GaSiTe [R-3m], (0001) surface by r²SCAN+rVV10 -> surface energy 0.13 J/m²
Cu2NiO3 [Pmmn, orthorhombic] by a learned potential, at 300 K with vibrations, on a structure that the potential relaxed and DFT didn't -> vibrationally corrected equilibrium volume at 300 K (machine learning interatomic potential) 9.74 A^3/atom
tetragonal AIS by r²SCANh (remark: without LO-TO splitting) -> maximum zone-center phonon frequency (no LO-TO splitting) 333 cm⁻¹
Ni2InGe [Pmmn, orthorhombic] by r2SCAN meta-GGA -> magnetization M 0.00 μ_B/atom
ScZr3N4 [Cmmm, orthorhombic], (021) surface plane by r2SCAN meta-GGA -> work function 2.02 eV
Ga2TeSe2 [I41md, tetragonal], temperature: 900, bands: hse06, carriers: electrons, doping: 19 by perturbation theory (r²SCAN) -> optical dielectric constant (AMSET input) 6.4
ScCu6Si2 [P4/mmm, tetragonal] by r2SCAN meta-GGA -> formation enthalpy -0.26 eV/atom
Ag2AlBSe4 [I-4, tetragonal] by r²SCAN's bands fitted to HSE06's (with spin-orbit coupling) -> bandgap of the input band structure (HSE06 with SOC) 2.34 eV
CdAlSbTe [R3m, rhombohedral] by r2SCAN meta-GGA -> e-ph coupling parameter for 0.05 doped holes per atom using the r²SCAN functional 0.263, ω_log (r2SCAN, 0.05 holes/atom) 11.4 meV, superconducting Tc from an anisotropic r2SCAN calculation at a hole concentration of 0.05 per atom 0.0 K, r2SCAN-calculated critical temperature for superconductivity at a hole doping level of 0.05 per atom 0.0 K
La3CuSnSe7 [P63] by r²SCAN+rVV10 -> ¹¹⁹Sn Mössbauer quadrupole splitting ΔEQ 0.19 mm/s
Rb2MnCl6 [Fm-3m] by r2SCAN meta-GGA (remark: without scattering by spins) -> lattice thermal conductivity along the a axis at 300 K from the Boltzmann transport equation with r2SCAN 0.76 W/m·K, lattice contribution to the thermal conductivity along b at 300 K (Boltzmann transport, r2SCAN meta-GGA) 0.76 W/m·K, phonon thermal conductivity along the c axis at 300 K from r2SCAN Boltzmann transport calculations 0.76 W/m·K, κL (avg., isotopically pure, 300 K, r2SCAN-BTE) 0.76 W/m·K, maximum directional lattice thermal conductivity at 300 K from the Boltzmann transport equation with r2SCAN 0.76 W/m·K
Sr6ScAl(BO3)6 [R-3, rhombohedral] by HSE06 hybrid DFT -> formation enthalpy -3.00 eV/atom